Calculated properties

1. Ba$_2$PSbO$_6$ (space group Fm$\bar{3}$m): GGA-PBE lowest zone-center optical phonon frequency (negative if imaginary) -153.5 cm-1
2. tungsten disulfide, two-dimensional structure, uniaxial strain of +1% in the sheet plane, transverse to the shortest primitive vector: Stillinger-Weber (force field) lowest zone-center optical phonon frequency (negative if imaginary) 276.3 cm-1
3. rock-salt SnSe (space group Fm-3m), +1.5% uniaxial strain along [001], other dimensions held: LDA lowest zone-center optical phonon frequency (negative if imaginary) 13.95 cm-1
4. 1T-SnSe2 (space group P-3m1), -2.25% uniaxial strain along [1-100]: PBE+D3(BJ) lowest zone-center optical phonon frequency (negative if imaginary) 121.7 cm-1
5. SrPbZrHfO6 (space group I-4): GGA-PBE lowest zone-center optical phonon frequency (negative if imaginary) -87.80 cm-1
6. CuAu-ordered Al$_{0.5}$Ga$_{0.5}$N, biaxial ε$_∥$ = -2%, (001) plane: r2SCAN+D3(BJ) lowest zone-center optical phonon frequency (negative if imaginary) 258.1 cm-1
7. tetragonal BaTiO3 (space group P4mm), -1.5% biaxial strain in the (100) plane: GGA-PBEsol lowest zone-center optical phonon frequency (negative if imaginary) -182.4 cm-1, one-third of the trace of the high-frequency dielectric tensor 6.462, directionally averaged long-wavelength refractive index 2.542 [observed: unstrained BaTiO3 (P4mm): electronic permittivity = 5.76 (approximate, square of visible refractive index 2.4); unstrained BaTiO3 (perovskite, P4mm): refractive index = 2.4]
8. MoNb (space group Cmmm), biaxial ε$_∥$ = +3%, (100) plane: GGA-PBE lowest zone-center optical phonon frequency (negative if imaginary) 177.2 cm-1